Simulation summary

* fluorine-terminated rutile SnO2(110) at 9.3 F nm⁻², reaction Sn* + 4 F* + 4 CF3COOH(g) → Sn vacancy + Sn(CF3COO)4(g) + 4 HF(g) at a top Sn atom (originally bonded to 5 O and 1 F), 1.29 nm² cell: HSE06-D3(BJ)//r²SCAN+rVV10 (remark: r2SCAN+rVV10 missed its lab check on which materials etch; sensitive to the slab's thickness) ΔE_rxn per atom removed (overall reaction) 5.64 eV
* the reaction Co(acac)2* + O* → Co(acac)* + CH3C(O)2CHC(CH3)O* on Co(0001), acac: acetylacetonate: RPBE//rev-vdW-DF2 (remark: this method puts whole depositions too far uphill) ΔrE for separately adsorbed species 0.76 eV
* gaseous Hf(NHtBu)(OMe)3⁺, doublet, cation of: (tert-butylamido)trimethoxohafnium: ωB97X-D3(BJ) d(Hf–N) 2.261 Å, Hf(center)–O(ligand) distance 1.902 Å, minimum bond angle θ(N–Hf–O) 102 °, max. bond angle N-Hf-O 106 °, smallest O–Hf–O bond angle 114 °, largest oxygen–hafnium–oxygen bond angle 115 °
* a-In-Ga-O (cation ratio In:Ga = 1:1), H atom (neighbours Ga at 1.60 Å (which has 2 O), In at 2.02 Å (5 O); nearest O at 2.36 and 2.43 Å) at an O vacancy with one H 2.4 Å away (charge -1; as H on metal; the missing O was bonded to 1 In and 2 Ga; the metals nearest to the vacant site are Ga at 1.3 Å, In at 1.9 Å, Ga at 2.2 Å, Ga at 3.6 Å and In at 3.6 Å): HSE06 on r²SCAN geometries (remark: such values missed their lab check, which had only other elements; a learned potential made the glass; metals trap two of the electrons, and in HSE06 such forms are almost never as stable as charge +1) NQCC C_Q for ²H 0.094 MHz, asymmetry parameter of the nuclear quadrupole interaction 0.03
* bare β-Ga2O3(010), ordered monolayer of the phosphonic acid C18H39O3P (R-PO(OH)2 → RPO3H* + H*, R = octadecyl, H* on a surface anion), 2.91 molecules per nm², 2 per cell: r²SCAN+rVV10 on rev-vdW-DF2 geometries (remark: this kind of calculation missed its lab check; such changes were mostly too negative; protons moved, so the layer isn't quite the equation's product; includes a rearrangement of the surface) Φ_coated − Φ_uncoated (step in E_vac at zero band bending) -1.03 eV
* zinc-blende InP, beryllium-phosphorus pair (Be(In)–P(In)), charge +1: r2SCAN (remark: such values missed their lab check, which had only other elements; one k-point can split like atoms by about 0.3 eV) In 3d binding energy shift relative to defect-free bulk in the initial-state approximation (single atom 6.2 Å from the defect centre) 0.49 eV
* amorphous In-Ga-Zn-O (In:Ga:Zn = 2:1:3), Zn atom (bonded to 4 O; 2.96 Å from the defect) at interstitial H (charge -1; as H on metal; nearest metals Ga at 1.6 Å, In at 1.9 Å, Zn at 2.7 Å, Zn at 3.0 Å and Ga at 3.2 Å): r2SCAN (remark: not checked against measurements; a learned potential made the glass; usually not the lowest form at this charge; without the cell's charged background, about 0.2 eV higher per unit of positive charge; with the core hole its sign may differ) Zn 1s XPS binding energy shift (initial-state approximation) referenced to the mean of all Zn sites in the defect-free film -0.25 eV, Zn 1s binding energy shift in the initial-state approximation, relative to the same atom without the defect -0.14 eV
* rutile TiO2 in P42/mnm, Ga on Ti's site next to interstitial H, charge -1, spin 1/2, about C1 symmetry, nucleus: H with 1 O at 0.98 Å, part of the defect, 5.62 Å from the atom with the most spin: r²SCAN on HSE06 geometries isotropic ¹H HFCC a_iso 0.01 MHz, axial component b of the ¹H hyperfine tensor (with A∥ = a + 2b) 0.30 MHz, atomic spin population (Voronoi partitioning) 0.000 electrons
* clean (10-10) facet of AlN, ordered monolayer of the thiol C6H6S (R-SH → RS* + H*, R = phenyl, H* on a surface anion), 2.59 molecules per nm², 2 per cell: rev-vdW-DF2 (remark: not checked against measurements) monolayer formation energy per molecule from the uncoated substrate and the vapor (negative values favorable) -3.49 eV, ΔE_rxn per unit area (vs uncoated surface + gas, negative if exothermic) -9.1 eV/nm²
* the product complex of the gas-phase ligand exchange MoF5 + TiCl4 → MoClF4 + TiCl3F, doublet: PW6B95-D3(BJ)//ωB97X-D3(BJ) (remark: not checked against measurements) enthalpy at 298 K with respect to the infinitely separated reactants -58.8 kJ/mol
* 4H-SiC in P63mc, silicon-site gold (Au(Si)), 4H polytype, charge 0, spin 3/2, on the hexagonal site of Si, about C3v symmetry, nucleus: C with 3 Si at 1.85 to 1.86 Å and 1 Au at 2.12 Å, 2.12 Å from the atom with the most spin, mean of 3 alike: r²SCAN on HSE06 geometries (remark: in a test radical the isotropic part was over 25% off the all-electron value) isotropic ¹³C hyperfine coupling constant 20.1 MHz, b(¹³C) (where A∥ = a + 2b) 10.8 MHz
* HfZrO4 in Pc, Co on Hf's site, polar orthorhombic phase, Hf and Zr in alternate (001) planes, charge -3, spin 1, about C1 symmetry, nucleus: Hf with 8 O at 2.03 to 2.88 Å, 4.7 Å from the atom with the most spin: DD-PBE0 on HSE06 geometries atomic spin population (Voronoi partitioning) 0.000 electrons
* tetragonal ordered Ga0.5Al0.5Sb in P-4m2, antimony-site bromine (Br(Sb)), an ordered alloy: r²SCAN+rVV10 with HSE06 band edges (remark: a charge may not be stable) zero-phonon line energy E_ZPL for capture of a hole by the defect with charge +1 0.78 eV, structural relaxation energy after a defect of charge +1 captures a hole 0.33 eV, average phonon energy ⟨ħω⟩ for hole trapping at a defect of charge +1 17 meV, lower limit of the Huang-Rhys parameter for hole capture at q = +1 19.4, classical energy barrier for hole capture by multiphonon emission at charge +1 0.16 eV, full width at half maximum of the emission band at room temperature for hole capture at charge +1 0.31 eV
* F-substituted SrO-terminated tetragonal SrTiO3(001), initially bare, with 9.9 O per nm² each swapped for 2 F, 1.21 nm² cell: r²SCAN+rVV10 (remark: a rebuilt layer, which a real surface needn't reach) q_Ti from Bader analysis before modification, averaged over surface Ti that will bond to 2 added F 2.32 e, mean Bader charge of surface Ti bonded to 2 added F, after modification 2.36 e, pre-modification average Ti–O back-bond distance (bonds that remain unbroken) at surface Ti sites that bind 2 added F 1.960 Å, mean bond distance from surface Ti carrying 2 added F to its back-bonded O neighbors, intact bonds, after modification 1.899 Å
* single Sb adatom at a square-microfacet (A-type) step on the Pd(111) surface: transition-state theory on PBEsol (remark: the same calculation in r2SCAN+rVV10 missed its lab check on barriers) rate constant k(25 °C) per path for descent of the step by hopping 0.0054 s⁻¹, rate constant k(100 °C) per path for descent of the step by hopping 4.7 s⁻¹, rate constant k(250 °C) per path for descent of the step by hopping 11000 s⁻¹, rate constant k(400 °C) per path for descent of the step by hopping 760000 s⁻¹
* a-Zn2SiO4, reaction Si-O + NH3 → Si-NH2 + H-O of one molecule with one Si-O bond, at one 1.63 Å bond picked for a low transition state, with the attacked Si bonded to 4 O, and the leaving O to 1 Si and 2 Zn at angles of 112° and 141° to the bond: r²SCAN+rVV10 (remark: a learned potential made the glass; other bonds change too; rough, as the saddle's unstable mode wasn't resolved; the attacked bond doesn't fully break; includes a lasting rearrangement of the glass) zero-point energy correction to the transition-state energy relative to the free gas and the empty glass 0.07 eV